| Compound | Symmetry | Case | Method | Remark | Result |
|---|---|---|---|---|---|
| YTiWIr2 | I-4m2 | - | DFT-PBEsol | - | elastic stiffness c33 268.6 GPa; elastic stiffness c44 57.66 GPa; orientationally averaged unscreened plasma frequency 3.945 eV; basal-plane Drude plasma energy ħω_p 4.249 eV; Drude ħω_p (c-axis component) 3.252 eV; mean ρ0 × λ over crystal directions 13.44 10⁻¹⁶ Ω m² |
| TaVPt6 | Cmmm | - | PBEsol+DMFT | - | largest long-lived d-shell local moment in the paramagnetic state 0.707 Bohr magnetons; maximum short-time (τ = 0) d-shell moment 2.001 Bohr magnetons; quasiparticle mass enhancement factor m*/mb 1.347 |
| Pb4S2SeTe | I-4m2, No. 119 | - | MS-B86bl | - | formation energy from the elements -0.39 eV/atom |
| Sn2CuIn | P4/mmm | on the lattice of Ag2CuIn | DFT-r2SCAN | without LO-TO splitting | highest phonon wavenumber at q = 0 (without LO–TO splitting) 235 cm⁻¹ |